First-principles data

According to HSE06 ΔSCF on r²SCAN+rVV10 geometries, a C atom (bonded to H, 2 C and Hf; C-C 1.41 to 1.42 Å, C-Hf 2.53 Å; one of 4 alike) of gaseous methoxo(methyl)bis(methylcyclopentadienyl)hafnium (Hf(MeCp)2Me(OMe)) (gas phase, single molecule) (remark: its lab check passed, but lacked some of these elements) has a C 1s XPS binding energy on the vacuum scale with single-line experimental calibration of 289.88 eV and a XPS chemical shift of C 1s vs. C bonded to 4 H in CH4(g) of -0.96 eV.
At the HSE06 ΔSCF on r²SCAN+rVV10 geometries level, a C atom (in C9H24N3Zr; bonded to 3 H and N; 3.3 Å above the adsorbate-free surface's top heavy atom) of the adsorbed product of the step O-H* + Zr(NEtMe)4 → O-Zr(NEtMe)3* + HNEtMe on (101)-oriented α-cristobalite SiO2 with a single-silanol surface concentration of 4.9 × 10¹⁴ cm⁻² (0.61 nm⁻² coverage) (remark: its lab check passed, but had no case like this; the product may have lower forms) shows a BE(C 1s) relative to E_vac of the surface prior to adsorption (single-line experimental calibration) of 291.07 eV.
According to r²SCAN ΔSCF on r²SCAN+rVV10 geometries, a C atom (bonded to 2 O, and to O of the surface) of intact adsorbed CO2 on amorphous InGaZnO4 with 6.9 OH per nm² (coverage 0.86 per nm²) (remark: its lab check passed, but had no case like this; one small patch, and a learned potential made the glass; the surface is metastable, as it has a lower form; at best metastable, as a reacted form is lower; a bond of the surface opens) has a BE(C 1s) relative to E_vac of the surface prior to adsorption (single-line experimental calibration) of 294.23 eV.
According to r²SCAN ΔSCF on r²SCAN+rVV10 geometries, a C atom (in C7H6O; bonded to H, O and C, and to N of the surface) of reacted benzaldehyde (inserted into a surface Si-N bond) on amorphous Si3N4 surface with 4.3 NH2 and 4.3 NH groups per nm² (0.86 nm⁻² coverage) (remark: its lab check passed, but had no case like this; one small patch, and a learned potential made the glass; the surface is metastable, as it has a lower form; other products may be lower) has a BE(C 1s) relative to E_vac of the surface prior to adsorption (single-line experimental calibration) of 291.93 eV.
At the r²SCAN ΔSCF on r²SCAN+rVV10 geometries level, a C atom (bonded to O and 2 C, and to Ru of the surface) of intact adsorbed acetone on bare RuAl(110) (coverage 1.00 per nm²) (remark: its lab check passed, but had no case like this) shows a binding energy of the C 1s photoemission line (zero at the Fermi level, calibrated using one measured line) of 285.35 eV.
At the PBEsol ΔSCF on r²SCAN+rVV10 geometries level, a C atom (in CH3Al; bonded to 3 H and Al) of reacted AlMe3 (split into CH3Al (on Ru) and 2 × CH3 (on Ru)) on bare Ru(0001) slab (0.99 nm⁻² coverage) (remark: its lab check passed, but had no case like this; other products may be lower) shows a binding energy of the C 1s photoemission line (zero at the Fermi level, calibrated using one measured line) of 283.60 eV.
According to HSE06 ΔSCF on r²SCAN+rVV10 geometries, a C atom (bonded to H and 2 C; one of 5 alike) of intact adsorbed aniline on hydroxyl-covered wurtzite-type ZnO(0001) bearing 5.6 bridge-bonded OH groups per square nanometer (0.92 nm⁻² coverage) (remark: the slab has an unscreened polarization field; the slab's own field lowers the top's lines by roughly 0.2 eV against the substrate's; a bond of the surface opens) has a BE(C 1s) relative to E_vac of the surface prior to adsorption (single-line experimental calibration) of 288.54 eV.
At the PBEsol ΔSCF on r²SCAN+rVV10 geometries level, a C atom (in CH3Cl2Si; bonded to 3 H and Si) of reacted SiMeCl3 (split into CH3Cl2Si (on Al and O) and Cl (on Al)) on bare, unpassivated (0001) surface of the α polymorph of Al2O3 (0.73 nm⁻² coverage) (remark: its lab check passed, but had no case like this; other products may be lower) shows a BE(C 1s) relative to E_vac of the surface prior to adsorption (single-line experimental calibration) of 289.08 eV.
At the r²SCAN ΔSCF on r²SCAN+rVV10 geometries level, a C atom (in C2H6N; bonded to 3 H and N; 1.3 Å above the adsorbate-free surface's top heavy atom) of the adsorbed product of the step SiMe3(NMe2) → SiMe3* + NMe2* on bare (-111) surface of monoclinic ZrO2 (0.75 nm⁻² coverage) (remark: its lab check passed, but had no case like this; the product may have lower forms) shows a BE(C 1s) relative to E_vac of the surface prior to adsorption (single-line experimental calibration) of 290.67 eV.
According to RPBE ΔSCF on r²SCAN+rVV10 geometries, a C atom (bonded to 3 H and Pt; 5.5 Å above the adsorbate-free surface's top heavy atom; one of 2 alike) of intact adsorbed Pt(MeCp)Me3 on uncovered (111) face of CoSi2 with a terminal silicon–cobalt–silicon trilayer (0.91 nm⁻² coverage) (remark: its lab check passed, but had no case like this; a charge-transfer final state, so the main line may lie higher) has a binding energy of the C 1s photoemission line (zero at the Fermi level, calibrated using one measured line) of 284.32 eV.
According to r²SCAN ΔSCF on r²SCAN+rVV10 geometries, a C atom (bonded to 2 H and C, and to Ir of the surface; one of 2 alike) of intact adsorbed C2H4 on Ir(111)-(2×2) with 0.25 ML of O in fcc sites (0.98 nm⁻² coverage) has a binding energy of the C 1s photoemission line (zero at the Fermi level, calibrated using one measured line) of 283.57 eV.
At the PBEsol ΔSCF on r²SCAN+rVV10 geometries level, a C atom (bonded to 2 H and 2 C) of intact adsorbed CpH on bare Cu(111) (coverage 1.14 per nm²) (remark: its lab check passed, but had no case like this) shows a binding energy of the C 1s photoemission line (zero at the Fermi level, calibrated using one measured line) of 284.95 eV.